DFT results

DFT-r2SCAN run on Mg at the Σ11 STGB (boundary plane (113), tilt axis [1-10]) in fcc Al, areal solute density 1.08 atoms/nm² (remark: this method missed its lab check) finished: minimum segregation energy over all sites, relative to the most stable bulk Al site (negative if bound) = -0.13 eV
r2SCAN+rVV10 run on ZnO(0001) (wurtzite, hydroxylated, 5.6 bridging OH/nm²), Zn atom (in C2H5OZn; bonded to O, and to 2 O of the surface) of the adsorbed product of the step O-ZnEt* + N2O → O-Zn(OEt)* + N2 (earlier: ZnEt2 binds at O-H and loses Et as C2H6), adsorption density 0.92 nm⁻² (remark: the slab has an unscreened polarization field; the product may have lower forms) finished: length of the Zn–O bond = 1.82 Å, shortest Zn–O_surf bond distance = 1.85 Å, longest Zn–O bond length to the surface = 1.97 Å, z − z(top heavy atom of the adsorbate-free surface) = 1.2 Å
DFT-HSE06 run on As vacancy near the pseudomorphic Al₀.₂₅Ga₀.₇₅As/GaAs(001) interface, 5.0 Å into Al₀.₂₅Ga₀.₇₅As from interface no. 1, site having 1 Al and 3 Ga atoms as bonding partners (remark: one site in one model) finished: total spin magnetic moment (q = -2) = 1 μB, smallest Al-Ga spacing across the vacancy for defect charge -2 = 2.69 Å, largest local magnetic moment by Hirshfeld analysis, on Ga, charge state -2 = 0.28 μB
LDA on r2SCAN+rVV10 geometries run on a shorted capacitor of polar (Pca21) Hf0.5Zr0.5O2 (001) between Ti-ended TiN(111) electrodes, 8 cation planes thick, ordered alloy, rock-salt TiN strained to fit the film, single domain, polarization counted from cubic fluorite, with Ga in place of all the outermost cations and 1/2 O removed for each outermost cation at its top interface, at the bottom electrode (remark: the same calculation in r2SCAN+rVV10 missed its lab check; an interface reacted; includes any change in the interface's bonding) finished: change in electron Schottky barrier height on polarization reversal (P away from minus toward the electrode) = 0.55 eV
ωB97M-V//ωB97X-D3(BJ) run on gas-phase ion-pair formation e⁻ + MoCl4(NMe2) → MoCl4⁻ + NMe2⁺ (rearranged) + e⁻ (remark: not checked against measurements; far from the other functionals) finished: thermodynamic threshold energy at 0 K = 4.47 eV
TASK on r2SCAN geometries run on monoclinic β polymorph of Ga₂O₃ (C2/m) with Ga-site Te doping (site fraction 4.17%, dopant density 1.6×10²¹/cm³), dopants: neutral and periodic, site neighbors: 6 O, lattice: undoped r2SCAN, site symmetry: m, SOC: off (remark: not checked against measurements; another form is close in energy, and other methods may prefer it) finished: VBM energy of the doped crystal relative to the pristine VBM, after alignment at the host cores = -0.032 eV, Bloch spectral weight of the VB edge = 92 %, Te character of the VBM = 0.1 %, difference in valence band edge energy between spin channels (minority minus majority) = 0.015 eV
HSE06 + transition-state theory with a kT/h prefactor run on an O vacancy near the interface of amorphous Al2O3 on amorphous SiO2, 0.9 Å into the amorphous SiO2 from interface 1, total charge 0, reaction: Si-Si + a free H atom → Si• + H-Si, or a bridge of H (remark: one path at one site in one model; not checked against measurements) finished: log10 kr (s⁻¹, ZPE-corrected, T = 125 °C) = 10.8, log10 kr (s⁻¹, ZPE-corrected, T = 400 °C) = 11.9
LAK on r2SCAN geometries run on amorphous In-Zn-O with In:Zn = 1:2, In atom (bonded to 6 O; 2.69 Å from the defect) at interstitial H (charge +1; as a hydroxyl; nearest metals Zn at 2.4 Å, Zn at 2.5 Å, Zn at 2.6 Å, Zn at 2.7 Å and In at 2.7 Å) (remark: such values missed their lab check, which had only other elements; a learned potential made the glass) finished: ¹¹⁵In quadrupolar coupling constant C_Q = -184 MHz
r2SCAN+rVV10 + transition-state theory with a kT/h prefactor run on near-interface C dangling bond with three Si back-bonds at Al₂O₃/4H-SiC(0001), 0.9 Å into the 4H-SiC from interface 2, the C face, (000-1), of 4H-SiC against Al2O3, total charge 0, reaction: C-H + H′2 → C-H′ + HH′ (remark: one path at one site in one model; the same calculation in HSE06 missed its lab check) finished: log10(k_forward [s⁻¹]), ZPE included, at 125 °C = -4.2, log10(k_forward [s⁻¹]), ZPE included, at 400 °C = 3.0, log10 kr (s⁻¹, ZPE-corrected, T = 125 °C) = -4.2, log10 kr (s⁻¹, ZPE-corrected, T = 400 °C) = 3.0
ωB97M-V//r2SCAN+rVV10 run on LaCl₃(10-10) slab, reaction La(N2H4)* + 3 Cl* → La vacancy + LaCl3(N2H4)(g) at a top La atom (originally bonded to 8 Cl), in-plane supercell area: 1.96 nm2 (remark: not checked against measurements) finished: energy required for desorption of the etch product = 5.39 eV
r2SCAN ΔSCF on r2SCAN+rVV10 geometries run on a-InGaZnO₄ (6.9 OH/nm²), surface Ga atom (bonded to 3 O, and to N of the adsorbate; 1.0 Å below the adsorbate-free surface's top heavy atom) beside the adsorbed product of the step O-H* + O-Zr(NMe2)3* → (O)2Zr(NMe2)2* + HNMe2 (earlier: Zr(NMe2)4 binds at O-H and loses NMe2 as HNMe2), adsorption density 0.86 nm⁻² (remark: its lab check passed, but had no case like this; one small patch, and a learned potential made the glass; the surface is metastable, as it has a lower form; its calibration, in a metal, may not carry over; the product may have lower forms) finished: BE(Ga 2p3/2) relative to E_vac of the surface prior to adsorption (single-line experimental calibration) = 1122.09 eV
r2SCAN ΔSCF on r2SCAN+rVV10 geometries run on fully H-covered Si(111) (one terminal H per top Si), S atom (bonded to 2 Si of the surface) of adsorbed atomic S, adsorption density 0.87 nm⁻² (remark: not checked against measurements; at best metastable, as a reacted form is lower; a bond of the surface opens) finished: shift in S 2p3/2 core ionisation energy relative to sulfur attached to 2 H in H₂S gas = -3.93 eV, S 2p3/2 CLS in the initial-state approximation, relative to S bonded to 2 H in an isolated H₂S molecule = -0.39 eV, final-state component ΔE_final of the S 2p3/2 shift from S bonded to 2 H in H₂S gas = -3.54 eV
ωB97M-V/SMD//B3LYP-D4 run on edge-site SiH-H Si-H oxidation on a ten-atom H-terminated silicon cage (Si(100) cluster model) by H₂O₂ with HF, aqueous, 3 extra explicit H2O, preassociated etchant at 1 mol/L, concerted oxidation (remark: this method missed its lab check) finished: free energy of activation ΔG_act (25 °C, max. rise from reactants or any prior minimum) = 138.1 kJ mol⁻¹, log10 of the per-bond transition state theory rate in s⁻¹ at 25 °C with 1 M preformed etchant complex = -11.4
DFT-PBEsol run on a 4-atom Al cluster on bare RuAl(110), lowest flat-lying form finished: minimum intra-cluster Al-Al bond length = 2.78 Å, shortest adsorbate–Ru(surface) distance = 2.38 Å, overall charge state of the cluster from Bader charge analysis = 3.42 e, net Hirshfeld spin moment of the cluster = 0.0 μB, E_adh, frozen free-cluster reference (positive = bound) = 12.61 eV
r2SCAN on HSE06 geometries run on h-BN, Mg_B–Vac_N center, at the measured lattice, charge +1, spin 1/2, about Cs symmetry, nucleus: B with 3 N at 1.42 to 1.47 Å, 1.42 Å from the atom with the most spin, mean of 2 alike (remark: in a test radical the isotropic part was over 25% off the all-electron value) finished: isotropic component of the boron-11 hyperfine interaction = -0.66 MHz, ¹¹B anisotropic hyperfine constant b (A∥ = a + 2b) = 4.52 MHz
r2SCAN molecular dynamics run on adsorbate-free TiN(100), one impact of a neutral 35 eV Ar atom, normal incidence, on a line 1.08 Å from N at the top and 1.12 Å from Ti 0.2 Å below the top, slab at 0 K, depth measured down from the highest host atom, negative above it (remark: one trajectory, not a mean) finished: distance from the projectile to the nearest atom at 30.2 fs = 1.66 Å, distance from the projectile to the nearest atom at 50.6 fs = 2.13 Å, distance from the projectile to the nearest atom at 104.2 fs = 2.55 Å, distance from the projectile to the nearest atom at 135.1 fs = 3.14 Å, distance from the projectile to the nearest atom at 149.7 fs = 3.26 Å, distance from the projectile to the nearest atom at 178.3 fs = 3.74 Å
DFT-r2SCAN run on an extra Li atom in amorphous W36Si14N50, relaxed from the largest voids, mean over sites (remark: a learned potential made the glass) finished: Li Bader charge at the local minimum = 0.90 e, volume enclosed by the zero-flux surfaces around Li at its equilibrium site = 3.5 Å³, magnetic moment of Li at its equilibrium site = 0 μB, nearest-neighbour distance from Li at its equilibrium position = 2.06 Å
r2SCAN+rVV10 run on amorphous-phase Zr₂Al₂O₇, reaction Al-O + H2 → Al-H + H-O of one molecule with one Al-O bond, at one 1.86 Å bond picked for a low transition state, with the attacked Al bonded to 5 O, and the leaving O to 2 Al and 2 Zr at angles of 90°, 132° and 140° to the bond, with the molecule beside it, before it reacts (remark: a learned potential made the glass) finished: distance between the attacked Al and the leaving O = 1.91 Å, separation between the Al under attack and the incoming molecule's attacking H = 1.97 Å, interatomic distance between the reacting molecule's attacking H and the migrating H = 0.77 Å, O(leaving)–H(transferred) distance = 2.27 Å
DFT-HSE06 run on monoclinic ZrO2 (P21/c), interstitial C, net spin 1 μB at charge +1 and 0 μB at charge 0 (remark: one charge is never the lowest (negative U); such energies were too low in their lab check) finished: vertical transition energy for radiative electron capture, initial charge state +1 = 0.32 eV, vertical photoionization energy for electron emission from charge state 0 = 3.04 eV
transition-state theory on r2SCAN+rVV10 run on bare germanium (001) wafer surface, 2×1 reconstructed, reaction P(SiH3)3(g) → P(SiH3)2* + SiH3* (dissociative adsorption; the two halves go to facing atoms of two dimer rows) at whichever two nearby dimer atoms give the lowest path (bare Ge and bare Ge), 2.56 nm² simulation cell (remark: this method missed its lab check on barriers) finished: common logarithm of the rate constant in s⁻¹ for the adsorbed reactant to cross the barrier at 300 °C = 9.8, common logarithm of the rate constant in s⁻¹ for the adsorbed reactant to cross the barrier at 400 °C = 10.1, common logarithm of the rate constant in s⁻¹ for the adsorbed reactant to cross the barrier at 500 °C = 10.3
HSE06-D3(BJ)//r2SCAN+rVV10 run on LiF(100) slab, reaction Li* + F* + Htfac(g) → Li(tfac)* + HF(g) (tfac = trifluoroacetylacetonate) at a top Li atom (originally bonded to 5 F), in-plane supercell area: 1.18 nm2 (remark: not checked against measurements) finished: ΔE of ligand uptake = 0.66 eV
r2SCAN+rVV10 run on SnF₄(001) slab, ligand transfer F* + AlCl(CH3)2 → CH3* + AlFCl(CH3), which hands CH3 to a top Sn atom (originally bonded to 6 F), in-plane supercell area: 1.65 nm2 finished: Bader charge of the reacting Sn atom at the transition state = 2.82 e, Bader charge of the reacting F atom at the transition state = -0.79 e, Bader charge of the reacting Al atom at the transition state = 2.44 e, Bader charge of the reacting C atom at the transition state = -0.73 e
r2SCAN+rVV10 run on AbA–BcB–CaC–BcB–AbA–BcB-stacked 6-layer MoS₂ slab, sites labeled bottom to top, uppercase for anions and lowercase for cations (remark: not checked against measurements) finished: site-averaged electrostatic potential difference φ_2 − φ_1 (layers indexed bottom to top) = -46.8 mV, interlayer electron transfer from layer 1 up to layer 2 = 1.67 ×10¹² cm⁻², site-averaged electrostatic potential difference φ_3 − φ_2 (layers indexed bottom to top) = -54.5 mV, interlayer electron transfer from layer 2 up to layer 3 = 1.77 ×10¹² cm⁻², site-averaged electrostatic potential difference φ_4 − φ_3 (layers indexed bottom to top) = 55.0 mV, interlayer electron transfer from layer 3 up to layer 4 = -1.78 ×10¹² cm⁻²
ωB97M-V//r2SCAN+rVV10 run on bulk solid InF₃ (R-3c), etch reaction InF3(s) + Hdmae(g) → InF2(dmae)(g) + HF(g) (dmae = 2-dimethylaminoethoxide) (remark: only r2SCAN+rVV10 has a lab check's verdict) finished: overall reaction energy per atom removed = 2.62 eV
DFT-r2SCAN run on amorphous Ga-Zn-O with Ga:Zn = 2:1, Ga atom (neighbours O at 1.80, 1.87, 1.88 and 1.88 Å; nearest metal Ga at 2.87 Å; 2.11 Å from the defect) at an O vacancy (charge +2; the missing O was bonded to 2 Ga and 2 Zn; nearest metals Ga at 2.1 Å, Zn at 2.2 Å, Ga at 2.4 Å, Ga at 3.5 Å and Zn at 3.5 Å) (remark: such values missed their lab check; a learned potential made the glass; includes a lasting rearrangement of the glass) finished: ⁷¹Ga QCC (C_Q) = 29.0 MHz, electric field gradient asymmetry parameter = 0.78
B2GP-PLYP-D3(BJ)//ωB97X-D3(BJ) run on the gas-phase dissociative ionization e⁻ + YCl2(OSiMe3) → YCl2 + OSiMe3⁺ (rearranged) + 2 e⁻ (remark: not checked against measurements) finished: thermodynamic threshold energy at 0 K = 11.76 eV
rev-vdW-DF2 run on H atom transfer from adsorbed CH₃CCH₂ to the Al-terminated NiAl(100) surface, leaving CH₂CCH₂* (remark: not checked against measurements) finished: reaction energy E_rxn, non-interacting separate adsorbates = -0.41 eV
PBEsol + non-self-consistent spin-orbit coupling on rescaled r2SCAN geometries run on AuAl₂ (No. 225), unsupported Ø 1.07 nm nanowire with [110] axial orientation, made, 21 atoms per unit cell, composition Al₁₄Au₇, T = 300 K, transport along the wire axis (remark: not checked against measurements; partly reconstructed from the ideal cut) finished: ballistic conductance at E − EF = -0.2 eV = 6.15 G₀, ballistic conductance at E − EF = -0.1 eV = 5.73 G₀, ballistic conductance at E − EF = +0.1 eV = 6.07 G₀, ballistic conductance at E − EF = +0.2 eV = 6.32 G₀
ωB97X-D3(BJ) run on gaseous Cr(CO)5(N2)⁻, doublet, in loosely held pieces, anion of: pentacarbonyl(dinitrogen)chromium finished: ZPE correction = 1.305 eV
r2SCAN+rVV10 run on antipolar orthorhombic (Pbca) HfO2 with Mg on 6.25% of the cation sites and compensating vacancies on 3.12% of the O sites, clamped to the polar phase's (111) plane at -2% biaxial strain, in its own lowest orientation, one quasi-random Hf30Mg2O62 cell (remark: not checked against measurements) finished: relative energy (polar Pca2_1 film = 0) = -28.8 meV per formula unit
r2SCAN + T-matrix and Boltzmann transport run on wurtzite GaN (P63mc), Pt on Ga's site, charge -1, 2 unpaired electrons, no free-carrier scattering, 1e20 defects/cm³ (remark: this method missed its lab check on dopants that give free carriers; the defect's scattering is probably a little low; leaves out scattering by the defect's spin or reorientation) finished: mean defect-induced phonon scattering rate at 1 THz = 4.7 ns⁻¹, mean defect-induced phonon scattering rate at 1.5 THz = 550 ns⁻¹, mean defect-induced phonon scattering rate at 2 THz = 44 ns⁻¹, mean defect-induced phonon scattering rate at 3 THz = 69 ns⁻¹, mean defect-induced phonon scattering rate at 4 THz = 84 ns⁻¹, mean defect-induced phonon scattering rate at 6 THz = 72 ns⁻¹
DFT-r2SCAN run on amorphous In-Zn-O with In:Zn = 1:3, Zn atom (bonded to 4 O; 3.25 Å from the defect) at an O vacancy holding two H (charge 0; as two H on metals; the missing O was bonded to 1 In and 3 Zn; nearest metals In at 2.0 Å, Zn at 2.1 Å, Zn at 2.1 Å, Zn at 2.3 Å and In at 3.3 Å) (remark: such values missed their lab check; a learned potential made the glass) finished: ⁶⁷Zn C_Q = -12.7 MHz, electric field gradient asymmetry parameter = 0.85